{"formula": "the reaction CH3C(O)2CHC(CH)O* → CH3C(O)2CC(CH)O* + H* on Ru(10-15)", "xc": "rev-vdW-DF2", "breaking C-H bond distance at the TS [Å]": 1.59, "ν‡ (magnitude of the imaginary frequency, fixed slab) [cm^-1]": 867, "Bader charge on the adsorbate in the transition state (net) [e]": -1.88, "change in forward activation energy on including zero-point energy [eV]": -0.17}
{"formula": "α-cristobalite SiO2(101) with 4.9 NH2 per nm²", "case": "aniline adsorbed, 1.63 nm² cell", "xc": "HSE06-D3(BJ)//r2SCAN+rVV10", "remark": "not checked against measurements; the slab has a lower form; the surface is metastable, as it has a lower form", "energy change on adsorption of the intact molecule (negative if bound) [eV]": -0.78}
{"formula": "gaseous [(CuBr)2]⁻", "case": "doublet, rearranged, anion of: copper monobromide dimer", "xc": "ωB97X-D3(BJ)", "harm. freq. (mode 1/6, ascending) [cm^-1]": 50, "harm. freq. (mode 2/6, ascending) [cm^-1]": 76, "harm. freq. (mode 3/6, ascending) [cm^-1]": 98, "harm. freq. (mode 4/6, ascending) [cm^-1]": 146, "harm. freq. (mode 5/6, ascending) [cm^-1]": 187, "harm. freq. (mode 6/6, ascending) [cm^-1]": 314}
{"formula": "nitrogen vacancy (V_N) in the vicinity of the Si₃N₄/Si(111) interface", "case": "2.2 Å from interface 2 in a-Si₃N₄, coordinated by 3 Si", "xc": "TASK", "remark": "one site in one model; a metastable level in HSE06; the same calculation in HSE06 missed its lab check", "+1/0 CTL with respect to the VBM of Si [eV]": 0.72}